According to transition-state theory on rev-vdW-DF2//r2SCAN+rVV10 (no better than guessing on published processes), the initial uptake of MoO2Cl2 after the inhibitor (dimethylamino)trimethylsilane (100 Pa; a full layer wherever it stays) on bare Mo(110) versus dried amorphous SiO2, with strained, exposed Si and 1.4 free OH per nm² (precursor at 10 Pa) (remark: this method missed its lab check on sticking probabilities; first steps on ideal surfaces, not a film's selectivity; one patch of a glass that a learned potential made; the limits are for a further step that takes 1 s or no time; the slab has a lower form; this approach missed its lab check on selectivity; uptake on Mo(110) may be too high) has a lower limit of log10 of the uptake rate on Mo(110) over that on dried SiO2 (400 °C) of 6.0, a lower limit of log10 of the uptake rate on Mo(110) over that on dried SiO2 (550 °C) of 5.6, a upper limit of log10 of the uptake rate on Mo(110) over that on dried SiO2 (400 °C) of 8.2 and a upper limit of log10 of the uptake rate on Mo(110) over that on dried SiO2 (550 °C) of 9.8.